First-principles data

crystal & symmetry & theory & result \\
\hline
Y$_7$Fe$_2$Te$_2$ (yttrium iron telluride) & Imm2, no. 44 & DFT (r2SCAN) & mean Bader basin volume (Y) 20.9 Å³; mean Bader basin volume (Fe) 36.6 Å³; mean Bader basin volume (Te) 40.4 Å³ \\
Ca$_3$Cr$_3$(AsO$_4$)$_4$ & P2$_1$/c, no. 14 & r2SCAN+U & mean Bader basin volume (Ca) 12.4 Å³; mean Bader basin volume (Cr) 11.6 Å³; mean Bader basin volume (As) 7.8 Å³; mean Bader basin volume (O) 15.8 Å³ \\
TiBiSb (titanium bismuth antimonide) & Fmmm, no. 69 & DFT (r2SCAN) & mean Bader basin volume (Ti) 12.5 Å³; mean Bader basin volume (Bi) 28.0 Å³; mean Bader basin volume (Sb) 28.3 Å³ \\
NiCu3 & Cmmm & DFT (r2SCAN) & mean Bader basin volume (Ni) 11.2 Å³; mean Bader basin volume (Cu) 11.2 Å³ \\
CaPt$_2$Al$_3$ intermetallic & C2/m, no. 12 & DFT (r2SCAN) & mean Bader basin volume (Ca) 13.5 Å³; mean Bader basin volume (Pt) 35.7 Å³; mean Bader basin volume (Al) 8.2 Å³ \\
double perovskite Sr$_2$CuIrO$_6$ & - & r2SCAN+U & mean Bader basin volume (Sr) 15.7 Å³; mean Bader basin volume (Cu) 8.7 Å³; mean Bader basin volume (Ir) 10.3 Å³; mean Bader basin volume (O) 12.1 Å³ \\
LiPaSn$_2$S$_5$ (lithium protactinium tin sulfide) & Cmc2$_1$, no. 36 & r2SCAN+rVV10 & mean Bader basin volume (Li) 3.7 Å³; mean Bader basin volume (Pa) 18.7 Å³; mean Bader basin volume (Sn) 24.6 Å³; mean Bader basin volume (S) 29.6 Å³ \\
K$_3$TiCl$_6$ (potassium titanium chloride) & P2$_1$/c, no. 14 & r2SCAN+U+rVV10 & mean Bader basin volume (K) 21.0 Å³; mean Bader basin volume (Ti) 9.5 Å³; mean Bader basin volume (Cl) 31.9 Å³ \\
MgMn$_6$Ge$_6$ (magnesium manganese germanide) & Immm, no. 71 & DFT (r2SCAN) & mean Bader basin volume (Mg) 6.2 Å³; mean Bader basin volume (Mn) 12.1 Å³; mean Bader basin volume (Ge) 19.3 Å³ \\
CaPd$_4$Zn$_2$Ga intermetallic & R-3m, no. 166 & DFT (r2SCAN) & mean Bader basin volume (Ca) 13.4 Å³; mean Bader basin volume (Pd) 20.0 Å³; mean Bader basin volume (Zn) 13.9 Å³; mean Bader basin volume (Ga) 11.6 Å³ \\
Li$_4$Ti$_3$S$_8$ (lithium titanium sulfide) & R-3m, no. 166 & DFT (r2SCAN) & mean Bader basin volume (Li) 3.6 Å³; mean Bader basin volume (Ti) 8.8 Å³; mean Bader basin volume (S) 29.0 Å³ \\
Ca3Y & P-6m2 & DFT (r2SCAN) & mean Bader basin volume (Ca) 30.4 Å³; mean Bader basin volume (Y) 62.1 Å³ \\